Simulation summary

Crystal	Symmetry	Method	Electron-phonon coupling constant λ	Electrons' mean free path at 300 K [nm]
IrV3	No. 225	r2SCAN	0.371	6.804